DFT results

hybrid DFT (HSE06) gives MnGeS<sub>4</sub> (space group C2/m) a total magnetic moment per atom of 0.5 Bohr magnetons per atom.